formula	symmetry	case	theory	remark	result
tetragonal Ca8BiSb5	I-4, No. 82	neutral native Ca interstitial, 28-atom cell	HSEsol	-	N(E) within ~0.4 eV of EF 0.366 states/eV per atom
1T-NbS2	P-3m1, No. 164	Li atom occupying a Nb lattice site, 1 in 9	HSE06+D3(BJ)	-	N(E) within ~0.4 eV of EF 0.316 states/eV per atom
triclinic Hf2Zr6CN7	P-1, No. 2	Nb atom occupying a Zr lattice site (site 3 of 3), 1 in 12	DFT-HSE06	-	N(E) within ~0.4 eV of EF 0.252 states/eV per atom
triclinic AgIn6Au5Sn3	P1, No. 1	neutral Sn-on-Au antisite defect (next to 1 Ag, 6 In and 1 Sn), 30-atom cell	MS-PBEl	-	N(E) within ~0.4 eV of EF 0.327 states/eV per atom
stannite Cu2CoGeS4	-	Cd atom occupying a Cu lattice site, 1 in 8	DFT-PBEsol	not the ground state; doubtful: the moment doesn't fit the electron count, so bands are partly filled on this k-mesh	N(E) within ~0.4 eV of EF 0.469 states/eV per atom; spin polarisation in the vicinity of the Fermi level -48.97 %; M_tot per cell 10.09 μB; maximum local spin moment 1.782 μB
rhombohedral B6C	R-3m, No. 166	Ge atom occupying a C lattice site, 1 in 8	DFT-HSE06	-	N(E) within ~0.4 eV of EF 0.095 states/eV per atom
tetragonal BaFeRhP2	I-4m2, No. 119	-	DFT-r2SCAN	-	N(E) within ~0.4 eV of EF 0.434 states/eV per atom
orthorhombic BaIr2Sn2	Cmme, No. 67	Pt atom occupying an Ir lattice site (4-fold site), 1 in 12	DFT-PBEsol	-	N(E) within ~0.4 eV of EF 0.622 states/eV per atom
tetragonal Ta2Si	I4/mcm, No. 140	Ir atom occupying a Ta lattice site, 1 in 16	r2SCAN+SOC	-	N(E) within ~0.4 eV of EF 0.506 states/eV per atom
B20 PtAl	-	Bi atom occupying a Pt lattice site, 1 in 16	TASK	-	N(E) within ~0.4 eV of EF 0.216 states/eV per atom
hexagonal Ti3Cu2Pb3	P-62m, No. 189	-	DFT-HSE06	-	N(E) within ~0.4 eV of EF 0.485 states/eV per atom
orthorhombic La3YSb4	Cmmm, No. 65	-	WC	-	N(E) within ~0.4 eV of EF 0.190 states/eV per atom
211 MAX phase V2AlC	-	-	HSEsol	-	N(E) within ~0.4 eV of EF 0.397 states/eV per atom
Nb2Fe3Al	P63/mmc	-	MS1	-	N(E) within ~0.4 eV of EF 0.785 states/eV per atom; spin polarisation in the vicinity of the Fermi level 18.61 %; maximum local spin moment 1.767 μB
monoclinic Pd2AuAgSn4	P2/m, No. 10	neutral Au-on-Sn antisite defect (next to 1 Ag, 2 Au and 3 Pd), 32-atom cell	DFT-PBEsol	-	N(E) within ~0.4 eV of EF 0.413 states/eV per atom
tetragonal WNi9Sn2	P4/mmm, No. 123	Cd atom occupying a Sn lattice site, 1 in 8	r2SCAN+SOC	-	N(E) within ~0.4 eV of EF 0.703 states/eV per atom
tetragonal Ti2Ir2Au	P4/mbm, No. 127	-	DFT (LDA)	-	N(E) within ~0.4 eV of EF 0.621 states/eV per atom
Pd12In3Sn	P4/mmm	-	SG4	-	N(E) within ~0.4 eV of EF 0.721 states/eV per atom
Hf5S6Se2Te2	Cm	neutral Te vacancy (site 1 of 2), 30-atom cell	rVV10	doubtful: it relaxed to a cell whose proportions differ from the given one's by over 8%	N(E) within ~0.4 eV of EF 0.366 states/eV per atom
SrLa3Rh8	R3m	-	DFT (LDA)	-	N(E) within ~0.4 eV of EF 0.857 states/eV per atom
monoclinic Ca6Sc2N2Bi3Sb	C2, No. 5	-	GAM	-	N(E) within ~0.4 eV of EF 0.145 states/eV per atom; ΔE_mix vs. Immm Ca3ScNSb2 and Immm Ca3ScNBi2 2.599 meV/atom
six-layer hexagonal BaRuO3	-	La atom occupying a Ba lattice site (site 1 of 2), 1 in 6	DFT-HSE06	doubtful	N(E) within ~0.4 eV of EF 0.255 states/eV per atom
hexagonal ZrAgCu	P-6m2, No. 187	-	DFT-r2SCAN	-	N(E) within ~0.4 eV of EF 0.623 states/eV per atom
tetragonal Mn2Ir2Co2GaSi	P-4m2, No. 115	Al atom occupying a Ga lattice site, 1 in 4	r2SCAN+rVV10	-	N(E) within ~0.4 eV of EF 0.372 states/eV per atom; spin polarisation in the vicinity of the Fermi level 61.83 %; M_tot per cell 36.41 μB; maximum local spin moment 3.480 μB
tetragonal SrMg5	P4/mmm, No. 123	-	DFT-HSE06	doubtful	N(E) within ~0.4 eV of EF 0.380 states/eV per atom
tetragonal MgPt2	I4_1/amd, No. 141	Zn atom occupying a Mg lattice site, 1 in 8	DFT-HSE06	-	N(E) within ~0.4 eV of EF 0.316 states/eV per atom
orthorhombic Sc3Ir2Cu	Cmmm, No. 65	-	DFT-HSE06	-	N(E) within ~0.4 eV of EF 0.415 states/eV per atom
rhombohedral MoAl5	R-3c, No. 167	Zr atom occupying a Mo lattice site, 1 in 8	BEEF-vdW	-	N(E) within ~0.4 eV of EF 0.243 states/eV per atom
orthorhombic Ir2PtNiSi4	Amm2, No. 38	-	DFT-r2SCAN	-	N(E) within ~0.4 eV of EF 0.274 states/eV per atom
monoclinic Ti2Pt3Zn	C2/m, No. 12	-	DFT-HSE06	-	N(E) within ~0.4 eV of EF 0.309 states/eV per atom; spin polarisation in the vicinity of the Fermi level 9.87 %; maximum local spin moment 0.812 μB
triclinic Ni4Bi2Sb2As3P	P1, No. 1	-	DFT-PBEsol	-	N(E) within ~0.4 eV of EF 0.436 states/eV per atom; ΔE_mix vs. P21 Ni2BiSbAs2 and P21 Ni2BiSbP2 0.248 meV/atom
orthorhombic Nb3SiC	Cmcm, No. 63	-	SG4	-	N(E) within ~0.4 eV of EF 0.433 states/eV per atom